PBEsol+D3(BJ) run on In4P2BiSb (Pmm2, No. 25), -0.5% strain applied along the [100] axis finished: strain energy = 0.160 meV per atom, σ (uniaxial, tension positive) = -0.343 GPa
MACE-MPA-0 (machine-learned potential) run on MgCu5S5Se (P3m1, No. 156), -0.75% isotropic strain within the (0001) plane finished: strain energy = 0.776 meV per atom, mean in-plane normal stress in the tension-positive convention = -0.856 GPa
PET-OMAD-S (machine-learned potential) run on Pb3Si13 (R3m, No. 160), +1.5% strain applied along the [0001] axis finished: strain energy = 1.691 meV per atom, σ (uniaxial, tension positive) = 1.575 GPa
DFT (r2SCAN) run on CsKIn2F6 (R3, No. 146), +0.8% isotropic strain within the (10-10) plane finished: strain energy = 0.113 meV per atom, mean in-plane normal stress in the tension-positive convention = 0.300 GPa
LAK run on paratellurite (TeO2), +2% strain applied along the [001] axis finished: strain energy = 1.036 meV per atom, σ (uniaxial, tension positive) = 1.409 GPa
rigid-ion Morse (force field) run on theta-Al2O3 (C2/m), +1.12% shear strain between [100] and [010] finished: strain energy = 0.432 meV per atom, stress in shear = 1.383 GPa
SevenNet-l3i5 (machine-learned potential) run on LaYAg3Zn (Cm, No. 8), -1% isotropic strain within the (100) plane finished: strain energy = 0.819 meV per atom, mean in-plane normal stress in the tension-positive convention = -0.589 GPa
SevenNet-0+D3(BJ) (machine-learned potential) run on RbPbCl3 (R-3, No. 148), +0.8% isotropic strain within the (11-20) plane finished: strain energy = 0.082 meV per atom, mean in-plane normal stress in the tension-positive convention = 0.053 GPa
PET-MAD-S 1.6 (machine-learned potential) run on body-centered cubic Ta, -0.5% isotropic strain within the (111) plane finished: strain energy = 0.546 meV per atom, mean in-plane normal stress in the tension-positive convention = -0.976 GPa
SOGGA run on Sn3SeTe2 (C2/c, No. 15), -1.6% isotropic strain within the (001) plane finished: strain energy = 3.119 meV per atom, mean in-plane normal stress in the tension-positive convention = -1.028 GPa
DFT (PBEsol) run on ZrPdSi (Pnma, No. 62), +1.5% isotropic strain within the (001) plane finished: strain energy = 7.123 meV per atom, mean in-plane normal stress in the tension-positive convention = 4.630 GPa
rev-vdW-DF2 run on Mo2SSe3 (P3m1), +3% biaxial strain in the (0001) plane finished: strain energy = 23.18 meV per atom, mean in-plane normal stress in the tension-positive convention = 6.116 GPa
MACE-MPA-0 (machine-learned potential) run on Si3GeC2 (Cmc21, No. 36), +1% strain applied along the [100] axis finished: strain energy = 0.637 meV per atom, σ (uniaxial, tension positive) = 1.536 GPa
SevenNet-0 (machine-learned potential) run on BaIn2O4 (P21/m), +1.6% biaxial strain in the (100) plane finished: strain energy = 4.286 meV per atom, mean in-plane normal stress in the tension-positive convention = 2.535 GPa
PET-MAD-S 1.6 (machine-learned potential) run on HfZn3Ga3 (R-3m), -1% biaxial strain in the (0001) plane finished: strain energy = 2.318 meV per atom, mean in-plane normal stress in the tension-positive convention = -2.138 GPa
DFT (r2SCAN) run on Pd2TeSeS2 (P1, No. 1), -1% isotropic strain within the (001) plane finished: strain energy = 1.988 meV per atom, mean in-plane normal stress in the tension-positive convention = -1.369 GPa
DFT (r2SCAN) run on Pt5Pd2Zn (I4/mmm, No. 139), +2.4% isotropic strain within the (100) plane (remark: doubtful) finished: strain energy = 10.11 meV per atom
rVV10 run on C7H11NO5 (P-1), +2% uniaxial strain along [010] finished: strain energy = 0.121 meV per atom, σ (uniaxial, tension positive) = 0.253 GPa
MACE-MPA-0 (machine-learned potential) run on CrRu2Ir6 (C2/m, No. 12), +0.8% isotropic strain within the (001) plane finished: strain energy = 4.121 meV per atom, mean in-plane normal stress in the tension-positive convention = 5.752 GPa
PET-MAD-S 1.6+D3(BJ) (machine-learned potential) run on In3GaSe4 (R3m, No. 160), -1% isotropic strain within the (0001) plane finished: strain energy = 1.776 meV per atom, mean in-plane normal stress in the tension-positive convention = -1.002 GPa
PET-OMat-S (machine-learned potential) run on ZrTiVN3 (P3m1), +2.4% biaxial strain in the (0001) plane, other dimensions held finished: strain energy = 17.62 meV per atom, mean in-plane normal stress in the tension-positive convention = 10.98 GPa
LAK run on YAsTe (Pnma), +4.5% shear strain between [001] and [100] (remark: doubtful: the cells may differ in a second way, such as a distortion that only some of them made, so their differences needn't come from the stated change) finished: strain energy = 2.767 meV per atom, stress in shear = 1.033 GPa
Stillinger-Weber (force field) run on Cd2Hg2Te3S (P1), -3% uniaxial strain along [001], other dimensions held finished: strain energy = 6.000 meV per atom, σ (uniaxial, tension positive) = -2.049 GPa
MEAM (force field) run on TiPd3 (Pmmn, No. 59), -1.5% isotropic strain within the (001) plane finished: strain energy = 5.481 meV per atom, mean in-plane normal stress in the tension-positive convention = -3.979 GPa